[r2SCAN meta-GGA] tetragonal PdPtSi4 (P4/mmm, #123), 10 GPa (remark: without LO-TO splitting): highest-frequency Γ mode without LO–TO splitting = 454 cm⁻¹
[r2SCAN meta-GGA] orthorhombic RhYC2 (Amm2, #38), ε_[010] = +2%, uniaxial (remark: without LO-TO splitting): highest-frequency Γ mode without LO–TO splitting = 1412 cm⁻¹
[HSE06 hybrid DFT] tetragonal HgTiHf (P4/nmm, #129), at the lattice parameters of HfTiAg (remark: without LO-TO splitting): highest-frequency Γ mode without LO–TO splitting = 295 cm⁻¹
[r2SCAN meta-GGA] monoclinic PbSi3C3Sn (Pm, #6), -1% (001) biaxial strain (remark: without LO-TO splitting): highest-frequency Γ mode without LO–TO splitting = 883 cm⁻¹
[DFT (PBEsol)] Ag2SiS3 (C2/c) (remark: without LO-TO splitting): highest-frequency Γ mode without LO–TO splitting = 524 cm⁻¹
[rev-vdW-DF2] tetragonal ordered Mg0.5Cd0.5S (P4/mmm, #123) (remark: without LO-TO splitting): highest-frequency Γ mode without LO–TO splitting = 273 cm⁻¹
[vdW-DF-cx] hcp Fe, shear strain of +2.25% between the [0001] and [1-100] directions (remark: without LO-TO splitting): highest-frequency Γ mode without LO–TO splitting = 342 cm⁻¹
[PET-OMat-S (machine-learned potential)] tetragonal Al3Ru2Ti (P4/mmm, #123) (remark: without LO-TO splitting): highest-frequency Γ mode without LO–TO splitting = 356 cm⁻¹